DFT results

[r²SCAN] tetragonal Y4CSn2 [I4/mmm, tetragonal], neutral Sn vacancy defect, 35 atoms per supercell: mean outward shift of the defect site's first shell of neighbours = 0.084 Å, largest shift of a host atom = 0.194 Å
[r²SCAN] tetragonal Zr2TiGe2 [P4/mbm, tetragonal], neutral Zr vacancy defect, 30 atoms per supercell: mean outward shift of the defect site's first shell of neighbours = -0.058 Å, largest shift of a host atom = 0.135 Å